Relaxed structures from a DFT study of Bi on Si's site next to Bi on Si's site in Si (Fd-3m)

They can include metastable forms, forms that only their symmetry keeps from distorting, and reference structures, such as a clean host or a free molecule. Many lattices were held, and may come from another functional. Learned potentials proposed many of the starting structures, and made any amorphous part.

A supercell with the defect (2 Bi and 214 Si atoms), relaxed in r2SCAN:
216
Lattice="16.3327 0 0 0 0 16.3327 0 -16.3327 0" pbc="T T T"
Si 11.562 -15.653 0.681
Si 6.128 -15.649 0.685
Si 3.424 -12.901 0.69
Si 8.848 -12.929 0.682
Si 14.29 -12.923 0.681
Si 0.682 -10.204 0.684
Si 6.134 -10.205 0.685
Si 11.567 -10.209 0.682
Si 3.41 -7.499 0.688
Si 8.843 -7.494 0.685
Si 14.288 -7.488 0.684
Si 0.655 -4.816 0.749
Si 6.139 -4.771 0.691
Si 11.541 -4.785 0.689
Si 8.843 -2.043 0.684
Si 0.775 -15.533 0.804
Si 14.182 -2.132 0.79
Si 3.453 -2.013 0.756
Si 4.767 -14.287 2.045
Si 10.208 -14.289 2.043
Si 2.044 -11.56 2.049
Si 7.489 -11.569 2.043
Si 12.928 -11.567 2.043
Si 4.768 -8.853 2.049
Si 10.209 -8.848 2.043
Si 15.652 -8.848 2.045
Si 7.492 -6.127 2.05
Si 12.927 -6.126 2.044
Si 10.2 -3.404 2.048
Si 7.488 -0.68 2.045
Si 15.646 -14.254 2.079
Si 2.046 -6.16 2.073
Si 4.799 -3.406 2.076
Si 15.64 -3.423 2.087
Si 2.063 -0.664 2.093
Si 12.9 -0.675 2.072
Si 8.848 -15.651 3.404
Si 14.291 -15.653 3.41
Si 3.425 -15.643 3.433
Si 0.681 -12.91 3.422
Si 6.129 -12.929 3.405
Si 11.569 -12.93 3.403
Si 3.406 -10.207 3.411
Si 8.847 -10.208 3.405
Si 14.289 -10.209 3.405
Si 0.68 -7.508 3.425
Si 6.126 -7.487 3.405
Si 11.567 -7.49 3.404
Si 3.404 -4.767 3.409
Si 8.847 -4.768 3.411
Si 14.283 -4.785 3.431
Si 0.679 -2.041 3.415
Si 6.148 -2.043 3.425
Si 11.552 -2.044 3.419
Si 2.044 -14.283 4.772
Si 7.489 -14.289 4.763
Si 12.928 -14.289 4.764
Si 4.769 -11.568 4.764
Si 10.208 -11.569 4.763
Si 15.653 -11.561 4.77
Si 2.047 -8.855 4.776
Si 7.487 -8.847 4.765
Si 12.928 -8.848 4.763
Si 4.767 -6.128 4.766
Si 10.208 -6.128 4.764
Si 15.654 -6.139 4.778
Si 2.044 -3.404 4.769
Si 7.495 -3.407 4.775
Si 12.923 -3.404 4.771
Si 4.78 -0.681 4.778
Si 10.203 -0.68 4.769
Si 15.651 -0.679 4.772
Si 11.567 -15.651 6.124
Si 0.682 -15.649 6.128
Si 6.134 -15.65 6.129
Si 3.406 -12.922 6.126
Si 8.847 -12.929 6.124
Si 14.289 -12.929 6.123
Si 0.681 -10.214 6.121
Si 6.125 -10.206 6.127
Si 11.567 -10.208 6.124
Si 3.405 -7.486 6.128
Si 8.845 -7.486 6.126
Si 14.287 -7.494 6.128
Si 0.681 -4.768 6.128
Si 6.125 -4.768 6.127
Si 11.561 -4.768 6.125
Si 3.407 -2.043 6.128
Si 8.853 -2.044 6.119
Si 14.287 -2.043 6.128
Si 4.768 -14.283 7.479
Si 10.208 -14.289 7.483
Si 15.651 -14.287 7.483
Si 2.047 -11.558 7.479
Si 7.487 -11.567 7.485
Si 12.928 -11.569 7.482
Si 15.648 -8.866 7.465
Si 4.766 -8.844 7.488
Si 10.207 -8.847 7.485
Si 2.044 -6.128 7.485
Si 7.484 -6.127 7.488
Si 12.922 -6.127 7.479
Si 4.766 -3.405 7.484
Si 10.196 -3.407 7.477
Si 15.649 -3.406 7.484
Si 2.045 -0.678 7.483
Si 7.507 -0.678 7.465
Si 12.926 -0.68 7.484
Si 3.409 -15.646 8.834
Si 8.843 -15.65 8.838
Si 14.286 -15.649 8.844
Si 0.68 -12.911 8.826
Si 6.126 -12.928 8.846
Si 11.567 -12.929 8.842
Si 3.405 -10.205 8.848
Si 8.845 -10.206 8.846
Si 14.287 -10.205 8.838
Si 0.683 -7.526 8.807
Si 11.566 -7.487 8.846
Si 3.397 -4.761 8.848
Si 8.845 -4.768 8.847
Si 14.281 -4.771 8.833
Si 0.683 -2.047 8.838
Si 6.164 -2.047 8.807
Si 11.547 -2.043 8.824
Si 6.12 -7.482 8.851
Si 15.634 -6.195 10.132
Si 4.835 -0.664 10.137
Si 2.046 -14.261 10.177
Si 7.493 -14.283 10.204
Si 12.926 -14.287 10.204
Si 4.767 -11.566 10.205
Si 10.207 -11.568 10.203
Si 15.653 -11.554 10.192
Si 12.923 -8.853 10.204
Si 2.044 -8.847 10.205
Si 7.483 -8.844 10.206
Si 4.759 -6.12 10.213
Si 10.205 -6.128 10.204
Si 2.036 -3.397 10.209
Si 7.487 -3.405 10.206
Si 12.896 -3.406 10.173
Si 10.193 -0.681 10.191
Si 15.653 -0.684 10.195
Si 0.652 -15.586 11.524
Si 11.538 -15.643 11.546
Si 14.282 -12.901 11.547
Si 0.645 -4.847 11.485
Si 3.487 -2.009 11.485
Si 14.216 -2.013 11.519
Si 6.138 -15.646 11.563
Si 3.404 -12.924 11.567
Si 8.846 -12.922 11.566
Si 0.68 -10.205 11.565
Si 6.124 -10.205 11.567
Si 11.561 -10.207 11.565
Si 3.397 -7.484 11.575
Si 8.844 -7.486 11.566
Si 14.283 -7.499 11.561
Si 6.124 -4.761 11.575
Si 11.563 -4.767 11.567
Si 8.844 -2.043 11.565
Si 15.399 -3.598 12.728
Si 2.238 -0.438 12.734
Si 4.795 -14.261 12.925
Si 10.2 -14.283 12.928
Si 15.637 -14.242 12.908
Si 2.043 -11.564 12.928
Si 7.492 -11.558 12.925
Si 12.923 -11.56 12.928
Si 10.195 -8.855 12.925
Si 4.766 -8.847 12.928
Si 15.651 -8.847 12.926
Si 12.899 -6.16 12.926
Si 2.037 -6.116 12.935
Si 7.487 -6.128 12.928
Si 4.762 -3.397 12.936
Si 10.203 -3.404 12.928
Si 7.488 -0.678 12.927
Si 12.878 -0.664 12.908
Bi 1.303 -2.678 13.669
Si 14.168 -15.533 14.197
Si 3.448 -15.586 14.32
Si 8.844 -15.649 14.29
Si 0.679 -12.92 14.293
Si 6.145 -12.911 14.292
Si 11.55 -12.91 14.29
Si 3.407 -10.205 14.291
Si 8.851 -10.214 14.291
Si 14.288 -10.204 14.29
Si 0.686 -7.494 14.286
Si 6.165 -7.526 14.289
Si 11.547 -7.508 14.291
Si 3.487 -4.847 14.327
Si 8.843 -4.768 14.291
Si 14.222 -4.815 14.317
Si 6.134 -2.047 14.289
Si 11.557 -2.041 14.292
Bi 15.803 -0.812 15.501
Si 15.656 -6.137 15.648
Si 7.488 -14.287 15.653
Si 12.893 -14.254 15.659
Si 2.063 -14.243 15.667
Si 4.779 -11.554 15.651
Si 10.201 -11.561 15.652
Si 15.651 -11.56 15.653
Si 7.506 -8.866 15.656
Si 2.046 -8.847 15.654
Si 12.927 -8.848 15.652
Si 4.839 -6.195 15.67
Si 10.194 -6.139 15.651
Si 7.488 -3.406 15.655
Si 12.885 -3.423 15.664
Si 4.776 -0.684 15.652
Si 10.2 -0.679 15.654
Si 2.244 -3.598 15.905
